Crystal & Symmetry & Theory & Result \\
\hline
AgSnSeS & P4mm & r²SCAN+rVV10 & interband ε2 (0.5 eV) 1.6; interband ε2 (0.75 eV) 7.6; interband ε2 (1 eV) 9.1; interband ε2 (1.25 eV) 2.5; interband ε2 (1.5 eV) 1.8; interband ε2 (2 eV) 2.1 \\
MgAg$_3$Au & Cmcm & r²SCAN & plasma frequency 6.88 eV; rms Fermi velocity 11.0 ×10⁵ m/s; resistivity times mean free path 12.0 ×10⁻¹⁶ Ω m²; lowest plasma frequency 6.38 eV; highest plasma frequency 7.23 eV; resistivity times mean free path along best axis 11.0 ×10⁻¹⁶ Ω m² \\